PtSe2 (Pnma) was studied in PET-OMAD-S (machine-learned potential), where its enthalpy of formation equals -0.36 eV atom⁻¹. Within DFT (r2SCAN), the (001) facet of LiLuS$_{2}$ (I4$_{1}$/amd) (t$_{film}$ = 8.1 Å) is found to have an electron affinity (EA) of 3.02 eV.